Simulation summary

Formula, Symmetry, Case, Theory, Remark, Highest-frequency Γ mode without LO–TO splitting [cm⁻¹]
MgAs2, I4122, -, PBEsol+D3, without LO-TO splitting, 314
Cd3Al2Te6, R3, fixed Zn3Al2Te6 cell, DFT-PBEsol, without LO-TO splitting, 320